Calculated properties

We ran DFT-HSE06 on Ga2InPSb2 [I-4m2, #119] and found that its computed minimum vertical band gap is 0.553 eV.
When IK2NaO [P4/mmm, #123] is calculated with BLYP, the computed minimum vertical band gap is 1.284 eV.